Simulation summary

We ran r2SCAN on Ca3Ga3Pt (C2/m, no. 12) and found that its permittivity at 633 nm (ε1) is -6.8 and its permittivity at 633 nm (ε2) is 15. When LuNi4Sn (F-43m, no. 216) is calculated with r2SCAN, the permittivity at 633 nm (ε1) is 4.7 and the permittivity at 633 nm (ε2) is 19. We ran r2SCAN on Al3Si2Tb2 (C2/m, no. 12) and found that its permittivity at 633 nm (ε1) is 5.0 and its permittivity at 633 nm (ε2) is 28. When Ag2Au2Zn5 (C2/m, no. 12) is calculated with r2SCAN, the permittivity at 633 nm (ε1) is -19 and the permittivity at 633 nm (ε2) is 15.